* H interstitial in amorphous In-Si-O (In:Si = 5:1), 155-atom model no. 2, EF = E_CBM, chemical potential from ½H₂: HSE06 (relaxed in HSE06) (remark: a learned potential made the glass; the activation energy is too high, to judge by measurements on In-Ga-Zn oxides) lowest formation energy plus long-range migration barrier (charge +1) -0.14 eV
* interstitial H in amorphous In-Ga-Zn-O with an In:Ga:Zn atomic ratio of 3:1:1, 168-atom model no. 8, EF = E_CBM, chemical potential from ½H₂: DD-PBE0 (remark: a learned potential made the glass; the activation energy is too high, to judge by measurements) lowest formation energy plus long-range migration barrier (charge +1) 0.25 eV
* interstitial H in amorphous In-Ga-Zn-O with an In:Ga:Zn atomic ratio of 4:1:1, 174-atom model no. 3, EF = E_CBM, chemical potential from ½H₂: DD-PBE0 (remark: a learned potential made the glass; the activation energy is too high, to judge by measurements) lowest formation energy plus long-range migration barrier (charge +1) 0.25 eV
* interstitial H in amorphous In-Sn-Zn-O with an In:Sn:Zn atomic ratio of 1:1:1, 150-atom model no. 6, EF = E_CBM, chemical potential from ½H₂: DD-PBE0 (remark: a learned potential made the glass; the activation energy is too high, to judge by measurements on In-Ga-Zn oxides) lowest formation energy plus long-range migration barrier (charge +1) 0.38 eV
* H interstitial in amorphous In-Sn-O (In:Sn = 9:1), 153-atom model no. 1, EF = E_CBM, chemical potential from ½H₂: r2SCAN (remark: a learned potential made the glass; the activation energy is too high, to judge by measurements on In-Ga-Zn oxides) lowest formation energy plus long-range migration barrier (charge +1) -0.48 eV
* H interstitial in amorphous In-Zn-O (In:Zn = 1:2), 156-atom model no. 6, EF = E_CBM, chemical potential from ½H₂: DD-PBE0 (remark: a learned potential made the glass; the activation energy is too high, to judge by measurements) lowest formation energy plus long-range migration barrier (charge +1) 0.38 eV
* interstitial H in amorphous In2O3 (in cells of 150 atoms), 150-atom model no. 4, EF = E_CBM, chemical potential from ½H₂: HISS (remark: a learned potential made the glass; the activation energy is too high, to judge by measurements on In-Ga-Zn oxides) lowest formation energy plus long-range migration barrier (charge +1) -0.08 eV